Calculated properties

Q: What does WC give for B2NP (P-4m2, No. 115)?
A: The average volume per atom is 9 Å³ per atom.

Task: estimate the DFT-PBEsol result for BaSr3S4 (P4/mmm, No. 123).
Answer: direction-averaged n(0) 2.212 and signed birefringence (nε − nω) -0.002

Task: estimate the PET-OMAD-S (machine-learned potential) result for KBaHgAs (F-43m, No. 216).
Answer: minimum optical phonon frequency ω_min at the Γ point (imaginary modes negative) 48.31 cm-1

Q: What does DFT (LDA) give for Zn4SnS5 (I4/mmm, No. 139)?
A: The formation energy per atom is -0.7 eV/atom.